Cu1 In1 Ni2 (I-4m2, no. 119) was studied in SevenNet-l3i5 (machine-learned potential), where its second-order elastic constant C44 equals 59.13 GPa, its Poisson's ratio (Voigt–Reuss–Hill average) equals 0.362, its longitudinal wave speed cL in a polycrystal equals 4.551 km/s, its speed of sound (shear waves, polycrystal) equals 2.115 km/s and its elastic-constant Debye temperature TD equals 298.7 K.
Mo1 Se2 Te4 Ti2 (P3m1, no. 156) was studied in rVV10, where its DOS near EF (about ±0.2 eV) equals 0.557 states/eV per atom.
Ge5 S5 Se1 Sn1 (P3m1, no. 156) (at 4.5 GPa) was studied in PET-MAD-S 1.6 (machine-learned potential), where its atomic volume equals 20.0 Å³ per atom.
Nb7Sn (I4/mmm) was studied in MACE-MPA-0 (machine-learned potential), where its second-order elastic constant C44 equals 34.15 GPa, its Poisson's ratio (Voigt–Reuss–Hill average) equals 0.398, its longitudinal wave speed cL in a polycrystal equals 5.160 km/s, its speed of sound (shear waves, polycrystal) equals 2.123 km/s and its elastic-constant Debye temperature TD equals 270.3 K.
NaO (P63/mmc) was studied in PBEsol (remark: doubtful), where its orientationally averaged effective hole mass (harmonic average) equals 1.948 mₑ.
ordered TlAlSe0.5S1.5 (C2/m, no. 12) was studied in vdW-DF3-opt2, where its average electron effective mass equals 0.80 mₑ.
Co1 Li1 N1 (Pmn2_1, no. 31) (+4.5% biaxial strain in the (010) plane) was studied in TPSS, where its power reflection coefficient at 589 nm equals 60.59 %, its n(589 nm) equals 2.740, its extinction coefficient at 589 nm equals 3.718, its n(193 nm) equals 1.406 and its extinction coefficient at 193 nm equals 1.695.
Within r2SCAN, Co1 Ni9 Pd2 (I4/mmm, no. 139) (I4/mmm order with 67% unlike pairs) is found to have a ρ of 9.679 g/cm³, an average nearest-neighbor distance of 2.504 angstrom, an a-axis length of 5.070 angstrom and a lattice parameter c of 21.36 angstrom.
O1 Pb3 Si1 (Pm-3m, no. 221) was studied in revTPSS, where its atomic volume equals 24.1 Å³ per atom.
Within MVS, Mn4 Si1 V3 (R-3m, no. 166) (+2% uniaxial strain along [1-100]) (remark: doubtful) is found to have a computed electronic band gap of 0.00 eV.
calcium subnitride (R-3m, no. 166) was studied in rev-vdW-DF2, where its ρ equals 2.227 g/cm³, its average nearest-neighbor distance equals 2.417 angstrom, its a-axis length equals 3.580 angstrom, its lattice parameter c equals 18.98 angstrom and its average Ca-site bond length (3 nearest neighbors) equals 2.417 angstrom. When it is measured, a = 3.638 Å (anti-CdCl2 type).
Within M06-HF, La2 Mg1 O6 Zr1 (R-3, no. 148) (+1% biaxial strain in the (0001) plane) is found to have a computed smallest direct gap of 13.12 eV and a median energy of optical excitations of 17.84 eV.